HSE06 on r2SCAN+rVV10 geometries run on polar Pca2₁ Hf0.5Zr0.5O2 with cation-site fractions of 3.12% Y and 3.12% P, no applied stress, one quasirandom Hf15Zr15YPO64 supercell, single-domain homogeneous reversal, Pbcm-mediated, O crossing from one side of the cation planes to the other (remark: not checked against measurements) finished: switching barrier = 187.7 meV per formula unit
PBE0-D3(BJ)//ωB97X-D3(BJ) run on gaseous ScCl3(NMe3), name: trichloro(trimethylamine)scandium (remark: not checked against measurements) finished: vertical ionization energy = 10.28 eV, adiabatic ionization energy (the cation is in loosely held pieces) = 9.01 eV, adiabatic electron affinity = 0.45 eV, anion vertical detachment energy = 1.12 eV
r²SCAN run on In-Ga-Zn oxide (amorphous, 1:1:4 metal atomic ratio), In atom (bonded to 6 O; 3.54 Å from the defect) at an O vacancy with one H 3.6 Å away (charge -1; as H on metal; the missing O was bonded to 2 In and 2 Zn; the metals nearest to the vacant site are In at 1.8 Å, In at 2.1 Å, Zn at 2.3 Å, Zn at 2.4 Å and In at 3.5 Å) (remark: such values missed their lab check, which had only other elements; a learned potential made the glass; it may ionize in a larger cell; metals trap two of the electrons, and in HSE06 such forms are almost never as stable as charge +1; the sign means little, as η is near 1) finished: quadrupole coupling C_Q of ¹¹⁵In = -194 MHz, field-gradient asymmetry η = 0.92
transition-state theory on RPBE-D3(0) on r2SCAN+rVV10 geometries run on single O atom on free-standing graphene with a 5-7-7-5 (Stone-Wales) defect (remark: not checked against measurements; bonds of the sheet break open; only between two bound sites, not for getting free; rough, by a factor of ten or more; no tunnelling) finished: log10 of the rate of crossing the barrier through the sheet in s⁻¹ (from where it lands, 25 °C) = -28.9, log10 of the rate of crossing the barrier through the sheet in s⁻¹ (from where it lands, 400 °C) = -5.5
rev-vdW-DF2 run on clean (110) facet of NiAl, ordered monolayer of the phosphonic acid C2H7O3P (R-PO(OH)2 → RPO3H* + ½ H2, R = ethyl), 3.46 molecules/nm², 2 per cell finished: mean number of bonds to the surface = 2 per molecule, mean bond length from the molecule's O to the surface's Al = 1.90 Å
PBE0-D3(BJ)//ωB97X-D3(BJ) run on product complex of the gas-phase protonolysis Ti(N(CH3)2)4 + H2O2 → Ti(N(CH3)2)3(OOH) + HN(CH3)2, in the singlet electronic state (remark: not checked against measurements) finished: enthalpy at 298 K relative to the separated reactants = -129.3 kJ/mol
HISS run on As-substituted Si dangling-bond site (two Si and one O back-bonds) near the HfSiO4/Si(001) interface, depth 0.6 Å in the Si, lower (001) face against HfSiO4, interface 2 (remark: one site in one model; shallow levels aren't counted) finished: stable charge across the gap of Si = 0.00 e
r2SCAN+rVV10 run on a bilayer of ZrSSe (S-Zr-Se from the bottom) on ZrSe2 in AbC CaB stacking, sites lettered from the bottom, anions in capitals, strained to a common lattice (remark: not checked against measurements) finished: energy relative to AbC AbC stacking = 79.06 meV per unit cell, interlayer spacing between the facing atomic planes = 3.627 Å, electrostatic potential step (vacuum above minus below) = -80.7 mV
one-shot HSE06 on r2SCAN+rVV10 orbitals and geometries run on a free-standing (001) film of 6 cation layers cut from monoclinic (P21/c) ZrO2, 2×1 cell, bare, doped with 1 Al for Zr and 1 F for O per 54 Å² cell, dopants in the second cation layer (remark: the same calculation in r2SCAN+rVV10 missed its lab check) finished: segregation energy from the film's middle (negative if favorable) = -0.606 eV per Al
ωB97M-V//ωB97X-D3(BJ) run on gaseous Zr(NMe2)3(O2CH), name: tris(dimethylamido)(formato)zirconium (remark: not checked against measurements; the ion is at best metastable) finished: adiabatic electron affinity = -0.16 eV, anion vertical detachment energy = 0.29 eV
BEEF-vdW on rev-vdW-DF2 geometries run on bare m-ZrO2(-111) surface, ordered monolayer of the carboxylic acid C7H5F9O2 (R-COOH → RCOO* + H*, R = 1H,1H,2H,2H-perfluorohexyl, H* on a surface anion), 3.38 molecules/nm², 3 per cell (remark: not checked against measurements) finished: reaction energy per molecule (from the uncoated surface and the gas, negative if favourable) = -2.24 eV
optB88-vdW on rev-vdW-DF2 geometries run on bare Ta(110), ordered monolayer of the alkyne C20H38 (R-C≡CH → RCC* + ½ H2, R = octadecyl), 4.35 molecules per nm², 1 per cell (remark: this kind of calculation missed its lab check; such changes were mostly too negative; noisy by about 0.05 eV) finished: change in work function on coating = -0.95 eV
r2SCAN+rVV10//rev-vdW-DF2 run on SiH3CH3 adsorbed on the Br-precovered (6.4 nm⁻²), Si-terminated (112) surface of tetragonal WSi2, slab area 1.24 × 10⁻¹⁴ cm² per cell (remark: the same calculation in rev-vdW-DF2 missed its lab check on clean surfaces; the surface itself rearranges; the layer has a lower arrangement that the search missed) finished: adsorption energy (negative if bound) = -0.27 eV, change in adsorption energy from the clean surface (positive if weaker) = 0.04 eV
TASK on r2SCAN geometries run on CdTe (F-43m) with As on 6.25% of the Te sites (9.0×10²⁰ cm⁻³), periodic array of neutral dopants, at the undoped r2SCAN+rVV10 lattice, no spin-orbit coupling (remark: not checked against measurements) finished: Fermi level below the valence band edge (undoped host with as many holes in rigid bands) = 0.199 eV, density of states at the Fermi level (undoped host with as many holes in rigid bands) = 7.1e+21 per eV per cm³
r²SCAN run on nitrided SiO2/Si0.75Ge0.25(110) (strained to Si) interfacial N dangling bond backed by two Si, 0.3 Å into the amorphous SiO2 from interface 2, total charge 0, reaction: N-H + H′2 → N-H′ + HH′ (remark: one path at one site in one model; only H's modes are counted; the same calculation in HSE06 missed its lab check) finished: zero-point correction to the forward barrier (with hydrogen) = -0.070 eV, zero-point correction to the forward barrier (with deuterium) = -0.049 eV, zero-point correction to the reverse barrier (with hydrogen) = -0.072 eV, zero-point correction to the reverse barrier (with deuterium) = -0.051 eV, zero-point correction to the reaction energy (with hydrogen) = 0.002 eV, zero-point correction to the reaction energy (with deuterium) = 0.001 eV
r2SCAN+rVV10 run on clean p(2×2)-reconstructed Si(100) surface with asymmetric (buckled) dimers after uptake of 6.8 HBr/nm², periodic surface cell, 1.18 nm² in area (remark: a rebuilt layer, which a real surface needn't reach; from a provisional projection) finished: mean H-Si ICOHP (added H bonded to 1 Si) = -6.16 eV, mean H-Si bond order ICOBI (added H bonded to 1 Si) = 0.93
r2SCAN+rVV10 run on bare iridium (111) substrate, gain peak (mostly the symmetric N-H stretch of NH2 bonded to two Ir) in the infrared difference spectrum (after less before, reacting groups only, field normal to the surface, 20 cm-1 line width) of the step N2H4 → NH2* + NH2* (N2H4 dissociates at its N-N bond), computational cell 1.0 nm² in area (remark: such values missed their lab check in r2SCAN+rVV10; the product may have lower forms) finished: harmonic wavenumber = 3405 cm-1
r²SCAN run on c-BN, Mn_B, N↑ − N↓ equivalent to 3 μB at q = +1 and 4 μB at q = 0, higher-lying local minimum at q = +1 finished: mass-weighted displacement ΔQ between the charge states (+1/0) = 0.94 amu^½ Å, largest displacement of an atom between the charge states (+1/0) = 0.10 Å
binary-encounter-Bethe (BEB) theory on G0W0 levels//ωB97X-D3(BJ) run on gaseous BCl2(NH2), name: aminodichloroborane (remark: not checked against measurements) finished: total electron-impact ionization cross section at 12 eV = 0.111 Å², total electron-impact ionization cross section at 15 eV = 1.39 Å², total electron-impact ionization cross section at 20 eV = 3.94 Å², total electron-impact ionization cross section at 30 eV = 7.56 Å², total electron-impact ionization cross section at 50 eV = 10.5 Å², total electron-impact ionization cross section at 70 eV = 11.1 Å²
rev-vdW-DF2 run on Pt(CH3)3Cp adsorbed on Si-terminated PtSi(011) (axes b < a < c) precovered with 15.8 Si per nm², slab area 1.58 × 10⁻¹⁴ cm² per cell (remark: this method missed its lab check on clean surfaces; the search may have missed a lower arrangement of the layer; it binds differently on the clean surface) finished: change in adsorption energy from the clean surface (positive if weaker) = 0.20 eV
HSE06 run on zinc-blende SiGe (F-43m), Fe on Si's site, an ordered alloy, charge -2, spin 2, about Td symmetry, nucleus: Ge with 4 Si at 2.39 to 2.40 Å, 6.06 Å from the atom with the most spin, mean of 12 alike (remark: the isotropic part lacks core polarization) finished: isotropic ⁷³Ge hyperfine coupling a = -0.64 MHz, axial ⁷³Ge hyperfine coupling b (A∥ = a + 2b) = -0.24 MHz
HSE06 run on tetragonal SrTiO3 (I4/mcm), Mo_Ti, charge -1, spin 3/2, about C4h symmetry, nucleus: Ti with 6 O at 1.88 to 1.99 Å, 3.9 Å from the atom with the most spin, mean of 6 alike (remark: hardly checked against measurements for such a metal; much of the isotropic part may be the PAW potential's error; some of the distortion may be the host's own; the orbital term is left out, and may be large) finished: principal ⁴⁷Ti hyperfine value (smallest in size) = 1.26 MHz, principal ⁴⁷Ti hyperfine value (middle in size) = 1.95 MHz, principal ⁴⁷Ti hyperfine value (largest in size) = 1.97 MHz, core-polarization part of the isotropic ⁴⁷Ti hyperfine coupling = 1.68 MHz
r²SCAN run on In-Ga-Zn oxide (amorphous, 1:1:2 metal atomic ratio), H atom (of a hydroxyl; nearest O at 0.988 and 1.76 Å; its O has Zn at 2.08 Å (which has 4 O), Zn at 2.11 Å (4 O), In at 2.13 Å (5 O)) at interstitial H (charge +1; as a hydroxyl; nearest metals Zn at 2.4 Å, Zn at 2.6 Å, Ga at 2.6 Å, In at 2.8 Å and Ga at 2.8 Å) (remark: such values missed their lab check, which had only other elements; a learned potential made the glass) finished: quadrupole coupling C_Q of ²H = 0.223 MHz, field-gradient asymmetry η = 0.04
r2SCAN on r2SCAN+rVV10 geometries run on TiN(111), with a full layer of NH in the places of the next N, Zr atom (in C6H18N3Zr; bonded to 3 N, and to 3 N of the surface) of the adsorbed product of the step N-H* + Zr(NMe2)4 → N-Zr(NMe2)3* + HNMe2, coverage 1.08 per nm² (remark: an idealized termination; the product may have lower forms) finished: Bader charge of Zr (ground state) = 2.42 e, Bader charge of Zr (with the core hole, counting its charge) = 2.25 e, adsorbate's gain of Bader electrons with the core hole (which overstates the charge transfer) = 0.84
r²SCAN run on interfacial Y in the Cu(111)/Si3N4(0001) coincidence interface (beta polymorph of Si3N4), 1 solute per 0.50 nm², 9:1 surface unit cell match, twist angle 0°, Si3N4 strain -0.3% and -0.3% (remark: this method missed its lab check; an idealized interface, with no sites tried inside the Si3N4; may not be fully relaxed; the conductor would break within itself first; the fracture surfaces are metastable) finished: Rice-Wang change in the work of separation per solute atom (negative if embrittling) (solute on the Cu fracture surface) = -0.22 eV, change in the work of separation per area (solute on the Cu fracture surface) = -0.07 J/m²
HSE06 ΔSCF on r2SCAN+rVV10 geometries run on amorphous HfO2 surface with OH at an areal density of 6.7 nm⁻², surface Hf atom (bonded to 6 O, and to N of the adsorbate; 3.2 Å below the adsorbate-free surface's top heavy atom) beside intact adsorbed SiH3(NEt2), at a coverage of 0.84/nm² (remark: its lab check passed, but had no case like this; one small patch, and a learned potential made the glass; less sure for a transition metal in a compound) finished: core-level Hf 4f7/2 binding-energy shift (relative to the substrate's own line) = 0.34 eV
optB88-vdW//rev-vdW-DF2 run on OH adsorbed on Al/Rh-terminated RhAl(110) precovered with 3.0 AlCl per nm², 1.01 nm² cell (remark: the same calculation in rev-vdW-DF2 missed its lab check on clean surfaces; the search may have missed a lower arrangement of the layer) finished: formation energy (against H2O(g) and H2(g)) = -0.72 eV, change in adsorption energy from the clean surface (positive if weaker) = 0.04 eV
LAK on r2SCAN geometries run on InSb (F-43m) with Te on 3.12% of the Sb sites (4.5×10²⁰ cm⁻³), periodic array of neutral dopants, at the undoped r2SCAN+rVV10 lattice, no spin-orbit coupling (remark: not checked against measurements) finished: computed band gap of the undoped host = 0.346 eV
rev-vdW-DF2//r2SCAN+rVV10 run on SnF4(001), reaction Sn(CO)* + 4 F* → Sn vacancy + SnF4(CO)(g) at a top Sn atom (originally bonded to 6 F), 1.65 nm² cell (remark: not checked against measurements; a state may be metastable) finished: desorption energy of the etch product = 3.02 eV
LAK on r2SCAN geometries run on amorphous indium gallium oxide with an atomic In:Ga ratio of 1:5, O atom (bonded to 1 In and 2 Ga; 3.74 Å from the defect) at an O vacancy holding two H (charge 0; as two H on metals; the missing O was bonded to 3 Ga; nearest metals Ga at 1.9 Å, Ga at 2.0 Å, Ga at 2.1 Å, Ga at 3.7 Å and Ga at 3.9 Å) (remark: such values missed their lab check; a learned potential made the glass) finished: quadrupole coupling C_Q of ¹⁷O = 5.66 MHz
HSE06 run on diamond-cubic Ge (Fd-3m), Cu on Ge's site, at the measured lattice, charge -2, spin 1/2, about Cs symmetry, nucleus: Ge with 1 Cu at 2.35 Å and 3 Ge at 2.44 to 2.46 Å, with the most spin (remark: probably depends on the cell's size; sensitive to the k-mesh; the isotropic part lacks core polarization) finished: principal ⁷³Ge hyperfine value (smallest in size) = -80.9 MHz, principal ⁷³Ge hyperfine value (middle in size) = -81.6 MHz, principal ⁷³Ge hyperfine value (largest in size) = -111 MHz
rev-vdW-DF2 run on (CH3)3CNH2(ads) on HfN(100) with Hf/N termination finished: shortest bond from adsorbate N to surface Hf = 2.41 Å, C-C bond length within the adsorbate = 1.53 Å, C-N bond length within the adsorbate = 1.50 Å